Computed values

| Compound | Symmetry | Case | Method | Result |
|---|---|---|---|---|
| SiO2(101) surface (α-cristobalite) bearing 4.9 OH/nm² as single silanols | - | reaction O-Mn(EtCp)* + H2O + H2O → O-Mn(OH)* + EtCpH + H2O (co-reactant's ligand exchange; following O-H* + Mn(EtCp)2 → O-Mn(EtCp)* + EtCpH; the grafted Mn is bonded to one O and one OH of the surface), lateral cell area of 1.63 nm² | r2SCAN+rVV10 | length of the new Mn-O bond in the product 1.88 Å |
| monoclinic HfO2 | P21/c | Sn on Hf's site next to interstitial Li, charge -1 | DFT (r2SCAN) | Bader charge of O (mean over 2 atoms 1.9 Å from the defect's centre) -1.37 e; Bader charge of O (one atom 2.2 Å from the defect's centre) -1.33 e; Bader charge of O (one atom 2.4 Å from the defect's centre) -1.32 e; Bader charge of O (one atom 2.6 Å from the defect's centre) -1.34 e; Bader charge of O (one atom 2.8 Å from the defect's centre) -1.30 e; Bader charge of Hf (one atom 2.8 Å from the defect's centre) 2.61 e |